Task: estimate the PBEsol+SOC result for iron(II,III) oxide (Fd-3m, no. 227).
Answer: maximum absolute m_orb over all atomic sites 0.089 μ_B